Within HSE06, Al_Ga-F_i in wurtzite GaN (charge 0, spin 1/2, about Cs symmetry, nucleus: Ga with 4 N at 1.96 to 1.97 Å, 2.56 Å from the atom with the most spin) (remark: this charge is never the stable one; the isotropic part lacks core polarization) is found to have an isotropic ⁶⁹Ga hyperfine coupling a of -54.0 MHz and an axial ⁶⁹Ga hyperfine coupling b (A∥ = a + 2b) of 1.50 MHz.
A Ga atom (bonded to 4 O; 3.55 Å from the defect) at an O vacancy holding one H (charge +1; as H on metal; the missing O was bonded to 2 Ga and 1 Zn; nearest metals Ga at 1.7 Å, Zn at 2.0 Å, Ga at 2.5 Å, Zn at 2.9 Å and Ga at 3.1 Å) in a-GaZnO (Ga:Zn = 2:1) was studied in r²SCAN (remark: not checked against measurements; a learned potential made the glass; includes a lasting rearrangement of the glass; without the cell's charged background, about 0.2 eV higher per unit of positive charge; with the core hole its sign may differ), where its initial-state Ga 1s binding-energy shift (relative to its element's mean in the defect-free film) equals 0.24 eV and its initial-state Ga 1s binding-energy shift (relative to the same atom without the defect) equals 0.03 eV.
Al(CH3)2 on hfac-precovered (2.2 nm⁻²) Al-terminated θ-CuAl2(001) (1.83 nm² cell, hfac: hexafluoroacetylacetonate) was studied in r2SCAN+rVV10//rev-vdW-DF2 (remark: the same calculation in rev-vdW-DF2 missed its lab check on clean surfaces; the layer rearranges into a lower form than its reference; the layer has a lower arrangement that the search missed; the search may have missed a lower arrangement of the layer; the clean surface's cell may differ in width), where its change in adsorption energy from the clean surface (positive if weaker) equals -0.14 eV.
the dissociation of Al(CH3)2Cl* into Al(CH3)2* and Cl* on the Al-terminated Al3Ti(110) surface precovered with 17.1 Al atoms/nm² (simulation cell of 1.4 nm² in the surface plane) was studied in harmonic transition-state theory on rev-vdW-DF2 (remark: this method missed its lab check on clean surfaces' barriers; may be too fast, as any rise to the separated fragments isn't counted), where its log10 of the forward rate constant in s⁻¹ (200 °C) equals 9.3, its log10 of the forward rate constant in s⁻¹ (300 °C) equals 10.0, its log10 of the forward rate constant in s⁻¹ (400 °C) equals 10.5 and its log10 of the reaction probability per collision from the gas (300 °C) equals -0.1.
Si-O bond cleavage in the borosilicate glass cluster model Si(OH)3-OB(OH)2 by HF together with HCl in aqueous solution (3 additional explicit water molecules, 1 M preassociated etchant, alternative associative pathway, not the lowest path found) was studied in ωB97M-V/SMD//B3LYP-D4 (remark: this method missed its lab check), where its Gibbs energy barrier at 25 °C (largest rise from the reactants or any minimum reached first) equals 51.5 kJ/mol.
Within RPBE on rescaled rev-vdW-DF2 geometries, H diffusion into the Ti(0001) surface (from the most stable adsorbed state of H to its most stable absorbed state at depth ≤ 2.15 Å, at 1.9 atoms/nm²) (remark: the same calculation in rev-vdW-DF2 missed its lab check; magnetic, but relaxed without spin) is found to have an overall barrier (without zero-point energy) of 1.02 eV.
A free-standing 3.1 nm thick (111) film of TiSi2 (Fddd, no. 70) (a < b < c, 50 atomic layers thick, both surfaces Si-terminated, cut 0.28 Å above the next Si plane, T = 300 K, transport along [10-1]) was studied in RPBE on rescaled r2SCAN geometries (remark: not checked against measurements; partly reconstructed from the ideal cut), where its ballistic conductance per width equals 17.6 G₀/nm, its ballistic conductance per cross-sectional area equals 0.435 ×10¹⁵ S/m², its ratio to the bulk's ballistic conductance per area equals 0.756 and its ratio to the bulk's conductivity (at the same constant relaxation time) equals 0.500.
N on O's site next to Ti on Hf's site in monoclinic HfO2 (P21/c) (charge +2, spin 1/2, on the O site with 3 Hf at a mean 2.08 Å, about C1 symmetry, nucleus: O with 3 Hf at 2.04 to 2.12 Å, 2.8 Å from the atom with the most spin) was studied in HSE06, where its principal ¹⁷O hyperfine value (smallest in size) equals -2.43 MHz, its principal ¹⁷O hyperfine value (middle in size) equals -2.47 MHz, its principal ¹⁷O hyperfine value (largest in size) equals -11.5 MHz and its core-polarization part of the isotropic ¹⁷O hyperfine coupling equals 2.25 MHz.